Relaxed structures from a DFT study of these cases:
- the reaction Ga* + Cl* + H2(g) → GaH* + HCl(g) at a top Ga atom (originally bonded to 3 N and 2 Cl) on GaN(0001), with three Cl for every four top Ga atoms
- a top Ga atom (originally bonded to 3 N and 2 Cl) carrying 1 H (the surface has 1 Cl fewer) on GaN(0001), with three Cl for every four top Ga atoms

They can include metastable forms and reference structures, such as a clean host or a free molecule. Learned potentials proposed many of the starting structures, and made any amorphous part.

A slab (Cl8Ga48H10N48), relaxed in r2SCAN+rVV10 with the first 57 atoms held:
114
Lattice="11.0056 0 0 -5.5028 9.5311 0 0 0 32.5" pbc="T T F"
H 1.829 0.009 6
H -0.906 1.589 6
H 1.829 3.167 6
H 7.332 3.187 6
H 4.597 4.766 6
H 7.332 6.345 6
H 1.829 6.364 6
H -0.906 7.943 6
H 1.829 9.522 6
N 7.339 0.003 7.02
N 4.586 1.589 6.954
N 10.085 1.589 7.02
N 1.836 3.18 7.02
N 7.339 3.174 7.02
N -0.917 4.766 6.954
N 4.582 4.766 7.02
N -3.667 6.357 7.02
N 1.836 6.351 7.02
N -0.921 7.943 7.02
N 4.586 7.943 6.954
N -3.667 9.528 7.02
Ga 3.708 0.068 7.603
Ga 0.917 1.589 7.639
Ga 6.341 1.589 7.603
Ga 3.708 3.109 7.603
Ga -1.795 3.245 7.603
Ga 0.838 4.766 7.603
Ga 6.42 4.766 7.639
Ga -1.795 6.286 7.603
Ga 3.708 6.422 7.603
Ga 0.917 7.943 7.639
Ga 6.341 7.943 7.603
Ga 3.708 9.463 7.603
N 3.668 0 9.56
N 9.171 0 9.56
N 0.917 1.589 9.56
N 6.42 1.589 9.56
N -1.834 3.177 9.56
N 3.668 3.177 9.56
N 0.917 4.766 9.56
N 6.42 4.766 9.56
N -1.834 6.354 9.56
N 3.668 6.354 9.56
N -4.586 7.943 9.56
N 0.917 7.943 9.56
Ga 1.834 0 10.198
Ga 7.337 0 10.198
Ga -0.917 1.589 10.198
Ga 4.586 1.589 10.198
Ga 1.834 3.177 10.198
Ga 7.337 3.177 10.198
Ga -0.917 4.766 10.198
Ga 4.586 4.766 10.198
Ga -3.669 6.354 10.198
Ga 1.834 6.354 10.198
Ga -0.917 7.943 10.198
Ga 4.586 7.943 10.198
N 4.615 1.609 12.131
N 1.833 3.136 12.137
N 7.345 3.184 12.143
N -0.906 4.773 12.129
N 4.558 4.78 12.139
N 7.338 6.346 12.131
N 1.826 6.358 12.148
N -0.919 7.951 12.126
N -3.67 9.521 12.143
N 7.332 0.005 12.155
N 10.089 1.583 12.152
N 4.581 7.941 12.162
Ga 3.686 0.032 12.752
Ga 9.163 -0.001 12.821
Ga 0.91 1.558 12.822
Ga 6.431 1.604 12.831
Ga -1.817 3.19 12.775
Ga 3.67 3.17 12.8
Ga 0.933 4.734 12.754
Ga 6.393 4.766 12.752
Ga -1.828 6.36 12.758
Ga 3.65 6.365 12.826
Ga 6.422 7.925 12.79
Ga 0.903 7.952 12.789
N 3.712 0.068 14.66
N -1.781 3.228 14.721
N 3.668 3.171 14.719
N 0.947 4.688 14.68
N 6.36 4.776 14.672
N -1.821 6.369 14.702
N 6.437 7.884 14.749
N 0.866 7.957 14.738
N 0.907 1.498 14.794
N 6.473 1.649 14.804
N 3.6 6.379 14.816
N 3.652 9.527 14.768
Ga 7.392 3.273 15.313
Ga 1.727 6.334 15.331
Ga 7.36 6.285 15.345
Ga -0.98 7.992 15.344
Ga -3.594 9.453 15.336
Ga 7.324 0.009 15.44
Ga 10.066 1.587 15.434
Ga 1.858 3.108 15.401
Ga -0.864 4.819 15.356
Ga 4.54 4.756 15.399
Ga 4.588 7.953 15.438
Ga 4.607 1.632 15.515
H 4.591 1.566 17.041
Cl 7.924 4.846 17.169
Cl 0.265 5.978 17.205
Cl -2.503 8.363 17.209
Cl 9.544 1.93 17.509
Cl 1.808 2.81 17.536
Cl 4.594 4.735 17.549
Cl 1.458 9.201 17.548
Cl 4.981 8.143 17.55

A slab (Cl8Ga48H10N48), relaxed in r2SCAN+rVV10 with the first 57 atoms held:
114
Lattice="11.0056 0 0 -5.5028 9.5311 0 0 0 32.5" pbc="T T F"
H 1.829 0.009 6
H -0.906 1.589 6
H 1.829 3.167 6
H 7.332 3.187 6
H 4.597 4.766 6
H 7.332 6.345 6
H 1.829 6.364 6
H -0.906 7.943 6
H 1.829 9.522 6
N 7.339 0.003 7.02
N 4.586 1.589 6.954
N 10.085 1.589 7.02
N 1.836 3.18 7.02
N 7.339 3.174 7.02
N -0.917 4.766 6.954
N 4.582 4.766 7.02
N -3.667 6.357 7.02
N 1.836 6.351 7.02
N -0.921 7.943 7.02
N 4.586 7.943 6.954
N -3.667 9.528 7.02
Ga 3.708 0.068 7.603
Ga 0.917 1.589 7.639
Ga 6.341 1.589 7.603
Ga 3.708 3.109 7.603
Ga -1.795 3.245 7.603
Ga 0.838 4.766 7.603
Ga 6.42 4.766 7.639
Ga -1.795 6.286 7.603
Ga 3.708 6.422 7.603
Ga 0.917 7.943 7.639
Ga 6.341 7.943 7.603
Ga 3.708 9.463 7.603
N 3.668 0 9.56
N 9.171 0 9.56
N 0.917 1.589 9.56
N 6.42 1.589 9.56
N -1.834 3.177 9.56
N 3.668 3.177 9.56
N 0.917 4.766 9.56
N 6.42 4.766 9.56
N -1.834 6.354 9.56
N 3.668 6.354 9.56
N -4.586 7.943 9.56
N 0.917 7.943 9.56
Ga 1.834 0 10.198
Ga 7.337 0 10.198
Ga -0.917 1.589 10.198
Ga 4.586 1.589 10.198
Ga 1.834 3.177 10.198
Ga 7.337 3.177 10.198
Ga -0.917 4.766 10.198
Ga 4.586 4.766 10.198
Ga -3.669 6.354 10.198
Ga 1.834 6.354 10.198
Ga -0.917 7.943 10.198
Ga 4.586 7.943 10.198
N 1.833 0.041 12.137
N 4.615 1.568 12.131
N 1.832 3.188 12.143
N 4.585 4.757 12.126
N 1.835 6.361 12.131
N 7.329 6.351 12.149
N -0.944 7.928 12.139
N 4.596 7.936 12.129
N 1.842 9.524 12.143
N -0.916 1.595 12.152
N 7.332 3.171 12.155
N -0.922 4.768 12.163
Ga 3.67 0.007 12.8
Ga 0.91 1.619 12.822
Ga 6.431 1.573 12.831
Ga 3.686 3.145 12.751
Ga 9.163 3.178 12.821
Ga 0.919 4.783 12.79
Ga 6.406 4.757 12.789
Ga -1.854 6.344 12.828
Ga 3.675 6.349 12.757
Ga 0.891 7.941 12.752
Ga -4.571 7.975 12.756
Ga 3.686 9.519 12.774
N 3.668 0.006 14.719
N 3.712 3.109 14.659
N 0.934 4.824 14.749
N 6.37 4.75 14.737
N 3.683 6.338 14.701
N 0.859 7.932 14.672
N -4.559 8.02 14.682
N 3.722 9.483 14.719
N 6.472 1.528 14.803
N 0.908 1.678 14.795
N 9.155 3.181 14.768
N -1.903 6.331 14.819
Ga 1.909 3.256 15.336
Ga 4.524 4.715 15.341
Ga 1.859 6.422 15.343
Ga 7.228 6.375 15.334
Ga 1.89 9.436 15.31
Ga 1.859 0.067 15.401
Ga 10.068 1.59 15.434
Ga 7.324 3.167 15.44
Ga -0.916 4.756 15.438
Ga 4.635 7.89 15.36
Ga -0.961 7.953 15.4
Ga 4.606 1.545 15.514
H 4.588 1.614 17.04
Cl 2.994 4.343 17.207
Cl 5.779 6.719 17.207
Cl 2.441 7.866 17.164
Cl 1.814 0.355 17.538
Cl 9.559 1.251 17.511
Cl 6.961 3.494 17.549
Cl -0.884 7.986 17.549
Cl -0.533 4.575 17.553

A slab (Cl8Ga48H10N48), relaxed in r2SCAN+rVV10 with the first 57 atoms held:
114
Lattice="11.0056 0 0 -5.5028 9.5311 0 0 0 32.5" pbc="T T F"
H 1.829 0.009 6
H -0.906 1.589 6
H 1.829 3.167 6
H 7.332 3.187 6
H 4.597 4.766 6
H 7.332 6.345 6
H 1.829 6.364 6
H -0.906 7.943 6
H 1.829 9.522 6
N 7.339 0.003 7.02
N 4.586 1.589 6.954
N 10.085 1.589 7.02
N 1.836 3.18 7.02
N 7.339 3.174 7.02
N -0.917 4.766 6.954
N 4.582 4.766 7.02
N -3.667 6.357 7.02
N 1.836 6.351 7.02
N -0.921 7.943 7.02
N 4.586 7.943 6.954
N -3.667 9.528 7.02
Ga 3.708 0.068 7.603
Ga 0.917 1.589 7.639
Ga 6.341 1.589 7.603
Ga 3.708 3.109 7.603
Ga -1.795 3.245 7.603
Ga 0.838 4.766 7.603
Ga 6.42 4.766 7.639
Ga -1.795 6.286 7.603
Ga 3.708 6.422 7.603
Ga 0.917 7.943 7.639
Ga 6.341 7.943 7.603
Ga 3.708 9.463 7.603
N 3.668 0 9.56
N 9.171 0 9.56
N 0.917 1.589 9.56
N 6.42 1.589 9.56
N -1.834 3.177 9.56
N 3.668 3.177 9.56
N 0.917 4.766 9.56
N 6.42 4.766 9.56
N -1.834 6.354 9.56
N 3.668 6.354 9.56
N -4.586 7.943 9.56
N 0.917 7.943 9.56
Ga 1.834 0 10.198
Ga 7.337 0 10.198
Ga -0.917 1.589 10.198
Ga 4.586 1.589 10.198
Ga 1.834 3.177 10.198
Ga 7.337 3.177 10.198
Ga -0.917 4.766 10.198
Ga 4.586 4.766 10.198
Ga -3.669 6.354 10.198
Ga 1.834 6.354 10.198
Ga -0.917 7.943 10.198
Ga 4.586 7.943 10.198
N 7.364 0.017 12.139
N -0.91 1.594 12.149
N 4.589 1.553 12.131
N 1.842 3.174 12.126
N 7.302 3.198 12.137
N -0.917 4.752 12.129
N 4.577 4.772 12.143
N 1.827 6.357 12.131
N -0.915 7.932 12.143
N 1.842 0.002 12.155
N 7.332 6.357 12.151
N 4.586 7.948 12.163
Ga 9.19 0.012 12.828
Ga 0.932 1.597 12.789
Ga 6.413 1.591 12.8
Ga 3.688 3.146 12.751
Ga 9.136 3.18 12.755
Ga 0.919 4.757 12.757
Ga 6.397 4.787 12.821
Ga -1.832 6.333 12.774
Ga 3.652 6.361 12.79
Ga -4.582 7.95 12.821
Ga 0.931 7.965 12.752
Ga -1.827 9.513 12.831
N 0.956 1.625 14.738
N 6.415 1.592 14.719
N 3.706 3.106 14.659
N 9.089 3.191 14.68
N 0.923 4.745 14.701
N -1.818 6.283 14.719
N 3.608 6.368 14.749
N 0.955 7.989 14.672
N 9.227 0.047 14.818
N 6.347 4.819 14.794
N -4.581 7.958 14.768
N -1.809 9.455 14.803
Ga -0.881 1.693 15.335
Ga 1.909 3.206 15.343
Ga 4.48 4.74 15.336
Ga 1.762 6.368 15.345
Ga -0.863 7.847 15.311
Ga 1.849 0.006 15.44
Ga 7.351 0.043 15.4
Ga 7.265 3.19 15.401
Ga -0.897 4.694 15.356
Ga -3.659 6.373 15.434
Ga 4.593 7.935 15.438
Ga 4.613 1.549 15.515
H 4.561 1.595 17.041
Cl -0.46 3.127 17.207
Cl 2.991 4.338 17.209
Cl 0.232 6.593 17.167
Cl 7.3 0.004 17.549
Cl 1.738 0.484 17.549
Cl 7.031 3.38 17.537
Cl -3.103 6.652 17.509
Cl 4.563 7.497 17.55

A slab (Cl8Ga48H10N48), relaxed in r2SCAN+rVV10 with the first 57 atoms held:
114
Lattice="11.0056 0 0 -5.5028 9.5311 0 0 0 32.5" pbc="T T F"
H 1.829 0.009 6
H -0.906 1.589 6
H 1.829 3.167 6
H 7.332 3.187 6
H 4.597 4.766 6
H 7.332 6.345 6
H 1.829 6.364 6
H -0.906 7.943 6
H 1.829 9.522 6
N 7.339 0.003 7.02
N 4.586 1.589 6.954
N 10.085 1.589 7.02
N 1.836 3.18 7.02
N 7.339 3.174 7.02
N -0.917 4.766 6.954
N 4.582 4.766 7.02
N -3.667 6.357 7.02
N 1.836 6.351 7.02
N -0.921 7.943 7.02
N 4.586 7.943 6.954
N -3.667 9.528 7.02
Ga 3.708 0.068 7.603
Ga 0.917 1.589 7.639
Ga 6.341 1.589 7.603
Ga 3.708 3.109 7.603
Ga -1.795 3.245 7.603
Ga 0.838 4.766 7.603
Ga 6.42 4.766 7.639
Ga -1.795 6.286 7.603
Ga 3.708 6.422 7.603
Ga 0.917 7.943 7.639
Ga 6.341 7.943 7.603
Ga 3.708 9.463 7.603
N 3.668 0 9.56
N 9.171 0 9.56
N 0.917 1.589 9.56
N 6.42 1.589 9.56
N -1.834 3.177 9.56
N 3.668 3.177 9.56
N 0.917 4.766 9.56
N 6.42 4.766 9.56
N -1.834 6.354 9.56
N 3.668 6.354 9.56
N -4.586 7.943 9.56
N 0.917 7.943 9.56
Ga 1.834 0 10.198
Ga 7.337 0 10.198
Ga -0.917 1.589 10.198
Ga 4.586 1.589 10.198
Ga 1.834 3.177 10.198
Ga 7.337 3.177 10.198
Ga -0.917 4.766 10.198
Ga 4.586 4.766 10.198
Ga -3.669 6.354 10.198
Ga 1.834 6.354 10.198
Ga -0.917 7.943 10.198
Ga 4.586 7.943 10.198
N 7.33 0.005 12.125
N -0.912 1.584 12.131
N 4.553 1.574 12.131
N 1.835 3.208 12.139
N 7.347 3.173 12.143
N 4.621 4.746 12.137
N 1.836 6.363 12.149
N 4.575 7.937 12.129
N -3.679 9.528 12.143
N -0.912 4.769 12.163
N -3.663 6.35 12.152
N -0.92 7.95 12.155
Ga 0.929 1.612 12.751
Ga 6.384 1.589 12.751
Ga -1.82 3.168 12.79
Ga 3.674 3.172 12.8
Ga 0.919 4.787 12.828
Ga 6.449 4.756 12.822
Ga 3.689 6.326 12.756
Ga -1.829 6.361 12.821
Ga 6.401 7.933 12.775
Ga 0.916 7.959 12.789
Ga -1.854 9.53 12.83
Ga 3.66 9.528 12.757
N 0.935 1.644 14.671
N 6.341 1.584 14.659
N -1.792 3.135 14.75
N 3.674 3.174 14.718
N 3.723 6.294 14.682
N 6.354 7.92 14.719
N 0.928 7.993 14.737
N 3.647 9.526 14.7
N 6.501 4.728 14.796
N 0.934 4.836 14.819
N -1.822 6.366 14.769
N -1.914 9.518 14.803
Ga 1.724 0.001 15.309
Ga 7.324 0.077 15.343
Ga -0.872 1.533 15.341
Ga 7.367 3.072 15.332
Ga 1.907 6.438 15.334
Ga 1.865 3.208 15.4
Ga 4.63 4.711 15.401
Ga -0.924 4.769 15.439
Ga -3.656 6.37 15.434
Ga 4.518 7.927 15.361
Ga -0.92 7.96 15.44
Ga 4.539 1.594 15.515
H 4.617 1.578 17.04
Cl 0.088 0.293 17.162
Cl 7.773 1.588 17.207
Cl 2.923 7.525 17.206
Cl 1.86 3.092 17.547
Cl 4.883 4.61 17.539
Cl -3.699 6.963 17.515
Cl -0.464 8.119 17.549
Cl -1.254 4.526 17.555
